Computed values

transition-state theory on optB88-vdW//r²SCAN+rVV10 run on amorphous Si3N4 with 4.3 NH2 and 4.3 NH per nm², reaction N-H* + Hf(OiPr)4 → N-Hf(OiPr)3* + iPrOH (Hf(OiPr)4 = tetraisopropoxohafnium) at a full inhibitor layer of acetylacetone (enol) (bound by Hacac + NH2* → C5H7O2* + NH3; 3.4 per nm²), less one molecule per cell,, 1.16 nm² cell, gas at 10 Pa (remark: not checked against measurements; crowded by its periodic images; from a constrained structure, not a true saddle; its edge-sharing tetrahedra may be unusually reactive; one patch of a glass that a learned potential made; the slab has a lower form; with estimated vibrations) finished: activation energy of the reaction from the adsorbed state, from the local Arrhenius slope at 250 °C = 2.75 eV, log10(k/s⁻¹) from the adsorbed state at 250 °C = -13.4
transition-state theory on optB88-vdW//r²SCAN+rVV10 run on amorphous SiO2 with 4.1 OH per nm², reaction OH* + PhPO3H2 → C6H6O3P* + H2O (PhPO3H2 = phenylphosphonic acid), 1.45 nm² cell, gas at 10 Pa (remark: r2SCAN+rVV10 missed its lab check on sticking probabilities; one patch of a glass that a learned potential made; the slab has a lower form) finished: activation energy of the reaction from the adsorbed state, from the local Arrhenius slope at 250 °C = 0.84 eV, log10(k/s⁻¹) from the adsorbed state at 250 °C = 4.3, log10 of the reverse rate constant in s⁻¹ at 250 °C = 7.2, log10 of the reaction probability per surface collision at 250 °C = 0.0
transition-state theory on r²SCAN+rVV10 run on amorphous Al2O3 with 7.2 OH/nm², reaction OH* + Hthd → thd* + H2O (Hthd = 2,2,6,6-tetramethyl-3,5-heptanedione (enol)), at a gas pressure of 10 Pa, in a 2.22 nm² simulation cell (remark: this method missed its lab check on sticking probabilities; one patch of a glass that a learned potential made; the slab has a lower form) finished: activation energy of the reaction from the adsorbed state, from the local Arrhenius slope at 250 °C = 0.52 eV, log10 of the prefactor of the reaction from the adsorbed state in s⁻¹ at 250 °C = 12.1, log10(k/s⁻¹) from the adsorbed state at 250 °C = 7.0, log10 of the reverse rate constant in s⁻¹ at 250 °C = 9.1, log10 of the reaction probability per surface collision at 250 °C = 0.0
transition-state theory on optB88-vdW//r²SCAN+rVV10 run on bare W(110) surface, reaction Hf(NMe2)4 → C8H23HfN4* + H* (by C-H scission; Hf(NMe2)4 = tetrakis(dimethylamido)hafnium) at a full inhibitor layer of 1,2,4-triazole (bound by triazole → C2H3N3*; 2.7 per nm²), less one molecule per cell,, at a gas pressure of 10 Pa, in a 1.48 nm² simulation cell (remark: not checked against measurements; with estimated vibrations) finished: activation energy of the reaction from the adsorbed state, from the local Arrhenius slope at 250 °C = 0.93 eV, log10(k/s⁻¹) from the adsorbed state at 250 °C = 4.2, log10 of the reverse rate constant in s⁻¹ at 250 °C = 0.4, log10 of the reaction probability per surface collision at 250 °C = -1.4
transition-state theory on rev-vdW-DF2//r²SCAN+rVV10 run on clean (100) surface of TiN, reaction RuCp2 → C10H9Ru* + H* (by C-H scission, on the surface's metal atoms; RuCp2 = bis(cyclopentadienyl)ruthenium) at a full inhibitor layer of aniline (bound by aniline → C6H6N* + ½ H2; 4.5 per nm²), at a gas pressure of 10 Pa, in a 1.78 nm² simulation cell (remark: not checked against measurements; from a constrained structure, not a true saddle; its electronic state is in doubt; with estimated vibrations) finished: activation energy of the reaction from the adsorbed state, from the local Arrhenius slope at 250 °C = 3.73 eV, log10(k/s⁻¹) from the adsorbed state at 250 °C = -23.2
transition-state theory on optB88-vdW//r²SCAN+rVV10 run on bare Ru(0001) surface, reaction Ru(EtCp)(NC4H4) → C11H12NRu* + H* (by C-H scission; Ru(EtCp)(NC4H4) = (ethylcyclopentadienyl)(pyrrolyl)ruthenium) at a full inhibitor layer of acetic acid (bound by AcOH → C2H3O2* + ½ H2; 7.6 per nm²), at a gas pressure of 10 Pa, in a 1.57 nm² simulation cell (remark: not checked against measurements; an inhibitor lifts off the surface, over an unknown barrier; from a constrained structure, not a true saddle; includes a rearrangement of the surface; the inhibitors move aside, over an unknown barrier; with estimated vibrations) finished: activation energy of the reaction from the adsorbed state, from the local Arrhenius slope at 250 °C = 5.76 eV, log10(k/s⁻¹) from the adsorbed state at 250 °C = -42.8, log10 of the reaction probability per surface collision at 250 °C = -55.1
transition-state theory on r²SCAN+rVV10 run on amorphous HfO2 with 6.7 OH/nm², reaction O-H* + SiMe3Cl → O-SiMe3* + HCl (SiMe3Cl = chlorotrimethylsilane), at a gas pressure of 10 Pa, in a 1.19 nm² simulation cell (remark: this method missed its lab check on sticking probabilities; a lower path may exist; one patch of a glass that a learned potential made) finished: activation energy of the reaction from the adsorbed state, from the local Arrhenius slope at 250 °C = 0.92 eV, log10 of the prefactor of the reaction from the adsorbed state in s⁻¹ at 250 °C = 12.1, log10(k/s⁻¹) from the adsorbed state at 250 °C = 3.2, log10 of the reaction probability per surface collision at 250 °C = -5.9